Computed values

With r2SCAN+rVV10, we obtain for a surface Zr atom (bonded to 6 O, and to O of the adsorbate; 1.3 Å below the adsorbate-free surface's top heavy atom) beside intact adsorbed MeOH on pristine (-111) facet of m-ZrO2 (adsorption density 0.75 nm⁻²) a shortest bond length Zr-O of 2.10 Å, a longest bond length Zr-O of 2.22 Å and a bond length Zr-O (to the adsorbate) of 2.26 Å.